* Ge2C3 in R-3m: rev-vdW-DF2 (remark: doubtful: it includes the strain energy of another functional's geometry) ΔHf 0.7 eV/atom